Simulation summary

HSE06 run on Si4O5N2 on (001)-oriented Si, Si dangling bond (backed by three Si, a centre of the Pb family) with added Br near the interface, Si side of interface 1, d = 0.9 Å (remark: one site in one model; the site was built around H, so may be tight; a lower structure may be missing; not checked against measurements) finished: energy required to remove the Br atom to a free neutral atom at fixed defect charge 0 = 1.03 eV, E_bind (isolated Br atom reference, EF = E_VBM(Si), > 0 if bound) = 1.03 eV, binding energy relative to an isolated Br atom with the Fermi level at Si midgap (positive = bound) = 1.03 eV, binding energy referenced to a single Br atom in vacuum (n-type limit with EF at the Si CBM, positive for exothermic binding) = 0.98 eV